{"compound": "AgCu15Si8Se16S8", "space_group": "P1", "method": "r²SCANh", "formation enthalpy [eV atom⁻¹]": -0.45}
{"compound": "Mg2Ge3O8", "space_group": "P4_332, cubic", "method": "HSE06", "formation enthalpy [eV atom⁻¹]": -2.06}
{"compound": "Cs4MgBr6", "space_group": "R-3c, rhombohedral", "method": "r²SCAN+rVV10", "formation enthalpy [eV atom⁻¹]": -1.97}
{"compound": "TaRhGa", "space_group": "Pnma, orthorhombic", "method": "r²SCAN", "formation enthalpy [eV atom⁻¹]": -0.48}
{"compound": "Hf7Zr(CN2)16", "space_group": "C2, monoclinic", "method": "r²SCANh", "formation enthalpy [eV atom⁻¹]": -0.62}
{"compound": "Ti4NbIn3", "space_group": "P4/mmm, tetragonal", "method": "r²SCAN", "formation enthalpy [eV atom⁻¹]": -0.25}
{"compound": "CdAl4Sb4S", "space_group": "R3m, rhombohedral", "method": "r²SCAN", "formation enthalpy [eV atom⁻¹]": -0.39}
{"compound": "Al5Si", "space_group": "Cmmm", "method": "r²SCAN", "formation enthalpy [eV atom⁻¹]": 0.10}
{"compound": "Ba3Fe10SnO20", "space_group": "C2/m, monoclinic", "method": "r²SCAN+U", "formation enthalpy [eV atom⁻¹]": -2.01}
{"compound": "YTa3N6", "space_group": "Pnma, orthorhombic", "method": "r²SCAN", "formation enthalpy [eV atom⁻¹]": -1.41}
{"compound": "dolomite-type MgSn(BO3)2", "method": "r²SCAN+rVV10", "formation enthalpy [eV atom⁻¹]": -2.57}
{"compound": "Zn8Ge8Sb15Te", "space_group": "C2, monoclinic", "method": "HSEsol", "formation enthalpy [eV atom⁻¹]": -0.03}
{"compound": "SrCaGa4O8", "space_group": "Imm2, orthorhombic", "method": "HSE06", "formation enthalpy [eV atom⁻¹]": -2.31}
{"compound": "RbBiO2", "space_group": "C2/c", "method": "r²SCAN", "formation enthalpy [eV atom⁻¹]": -1.46}
{"compound": "SrAg2Al5", "space_group": "Immm, orthorhombic", "method": "r²SCAN", "formation enthalpy [eV atom⁻¹]": -0.22}
{"compound": "In2Se5", "space_group": "C2/m, monoclinic", "method": "r²SCAN+rVV10", "formation enthalpy [eV atom⁻¹]": -0.42}
{"compound": "Hf3P", "space_group": "P4_2/n, tetragonal", "system": "spin-restricted", "method": "r²SCAN", "formation enthalpy [eV atom⁻¹]": -0.86}
{"compound": "LaPd3Pt2", "space_group": "Cmmm", "method": "LDA", "formation enthalpy [eV atom⁻¹]": -0.66}
{"compound": "Zr6ZnN", "space_group": "R-3, rhombohedral", "method": "r²SCAN", "formation enthalpy [eV atom⁻¹]": -0.49}
{"compound": "Li3Pu2Rh4", "space_group": "I4/mmm, tetragonal", "method": "r²SCAN", "formation enthalpy [eV atom⁻¹]": -0.34}
{"compound": "Hg7Cd16IrSe16S8", "space_group": "P1, triclinic", "method": "r²SCAN+rVV10", "formation enthalpy [eV atom⁻¹]": -0.51}
{"compound": "Cr16Ta15VO88", "space_group": "R3m, rhombohedral", "method": "r²SCAN+rVV10", "formation enthalpy [eV atom⁻¹]": -2.35}
{"compound": "Gd2Ni2Zn", "space_group": "P4/mbm, tetragonal", "method": "r²SCAN", "formation enthalpy [eV atom⁻¹]": -0.33}
{"compound": "SrCeN2", "space_group": "R-3m, rhombohedral", "method": "r²SCAN+rVV10", "formation enthalpy [eV atom⁻¹]": -1.46}